First-principles data

| Crystal | Space group | System | Method | Remark | Result | measured |
|---|---|---|---|---|---|---|
| NaLiCa2I6 | R3 | - | DFT (r2SCAN) | - | harmonic average of the effective mass of holes over crystal directions 0.916 m₀ | - |
| Cu3PSSe3 | Cm, monoclinic | - | DFT (PBEsol) | - | lowest optical-branch frequency at the BZ center (negative for an imaginary mode) 50.68 cm-1 | - |
| GaCuSO | R3m, rhombohedral | - | MACE-MPA-0 (machine-learned potential) | - | formation energy per atom -0.8 eV atom⁻¹ | - |
| NaYIn2I6 | R3, rhombohedral | - | WC | doubtful: it includes the strain energy of another functional's geometry | formation energy per atom -1.1 eV atom⁻¹ | - |
| Fe3Co3Ni | I4mm, tetragonal | -1.2% biaxial strain parallel to (110) | DFT (PBEsol) | - | total magnetic moment per atom 1.8 Bohr magnetons per atom | - |
| CoNi2Si2 | I4/mmm, tetragonal | - | DFT (r2SCAN) | - | total magnetic moment per atom 0.4 Bohr magnetons per atom | - |
| MgS | P3m1, trigonal | - | DFT (r2SCAN) | - | computed band gap 4.1 eV | - |
| Y2Mn3NiSi4 | P-4m2, tetragonal | - | DFT (PBEsol) | doubtful | spin polarisation in the vicinity of the Fermi level -7.55 % | - |
| ScAg2AsS4 | P2/m, monoclinic | - | PET-MAD-S 1.6+D3(BJ) (machine-learned potential) | without LO-TO splitting | highest-frequency Γ mode without LO–TO splitting 297 cm-1 | - |
| TiMnIrNi | P4_2/mmc, tetragonal | - | DFT (r2SCAN) | - | bulk modulus B 197 GPa | - |
| Nb2WMo | Fm-3m | - | DFT (r2SCAN) | - | atomic volume 17 A^3/atom | - |
| PbHg3Te4 | Amm2, orthorhombic | Imm2 configuration | DFT (r2SCAN) | - | atomic volume 39 A^3/atom | - |
| TiPtAg2 | P2_1/m, monoclinic | - | HSE12s | - | computed band gap 0.0 eV | - |
| Cu2In4AsPSe4 | C222, orthorhombic | - | PET-OMAD-S (machine-learned potential) | - | bulk modulus B 59 GPa | - |
| chloranil (C6Cl4O2) | - | - | DD-PBE0 | - | computed band gap 3.7 eV | - |
| BaAl2ZrO6 | P2_1/c, monoclinic | under 2.5 GPa | hybrid DFT (HSE06) | - | computed lowest direct bandgap 5.721 eV | - |
| MgZrCo2 | Fm-3m, cubic | - | HSEsol | - | computed band gap 0.0 eV | - |
| AuSn2Bi | P21/m | - | DFT (r2SCAN) | doubtful: it relaxed to a cell whose proportions differ from the given one's by over 8% | atomic volume 26 A^3/atom | - |
| NiBiNO | P4/nmm, tetragonal | under 6 GPa | DFT (r2SCAN) | - | volumetric change -4.864 % | - |
| SiGe | P-6m2, hexagonal | +1.5% biaxial strain parallel to (10-10) | DFT (PBEsol) | - | lowest optical-branch frequency at the BZ center (negative for an imaginary mode) 61.25 cm-1 | - |
| La2Pd3ZnSb4 | P-4m2, tetragonal | lattice parameters set to La2Ni3ZnSb4 values | DFT (PBEsol) | - | nearest-neighbor distance averaged over all atoms 2.691 angstrom; average distance from the Pd site to its first coordination shell 2.568 angstrom | - |
| SnS2 | R-3m, rhombohedral | under 1 GPa | HSE06+D3(BJ) | - | computed band gap 2.2 eV | SnS2 (CdI2 type, P-3m1) at ambient pressure: band gap = 2.21 eV (indirect, optical absorption) |
| Ag4CuAuBi2Te8 | I-4m2, tetragonal | - | hybrid DFT (HSE06) | - | computed band gap 0.0 eV | - |
| Nb2MoWSe8 | Pm, monoclinic | -1% biaxial strain parallel to (001) | rev-vdW-DF2 | - | atomic volume 21 A^3/atom | - |
| Fe2Co3 | R-3m, rhombohedral | - | DFT (r2SCAN) | - | lattice parameter along the a axis 3.994 angstrom; c lattice constant 12.26 angstrom; D_calc 8.485 g/cm³; nearest-neighbor distance averaged over all atoms 2.433 angstrom | - |
| Sc5Ag4In | P4/mmm, tetragonal | - | MACE-MPA-0 (machine-learned potential) | - | atomic volume 21 A^3/atom | - |
| Pb7S5Se2 | R-3m, rhombohedral | under 2 GPa | DFT (PBEsol) | - | atomic volume 26 A^3/atom | - |
| BiSe2 | C2/m, monoclinic | +1.5% biaxial strain parallel to (001) | r2SCAN+D3(BJ) | - | harmonic average of the effective mass of holes over crystal directions 0.246 m₀; E_strained − E_unstrained 3.844 meV/atom; average of the two in-plane principal stresses (tension taken as positive) 1.492 GPa | - |
| V7Mo2 | C2/m, monoclinic | - | DFT (r2SCAN) | - | lattice parameter along the a axis 9.513 angstrom; unit-cell edge length b 3.028 angstrom; c lattice constant 9.072 angstrom; D_calc 7.333 g/cm³; nearest-neighbor distance averaged over all atoms 2.591 angstrom; β angle of the conventional unit cell 108.1 deg | - |
| PdSiTe | Pca2_1, orthorhombic | - | SOGGA | without LO-TO splitting | highest-frequency Γ mode without LO–TO splitting 348 cm-1 | - |
| Hf6Zn7 | R-3m | - | DFT (PBEsol) | - | atomic volume 17 A^3/atom | - |
| TaW3Ir2 | Cmmm, orthorhombic | - | optPBE-vdW | - | formation energy per atom -0.2 eV atom⁻¹ | - |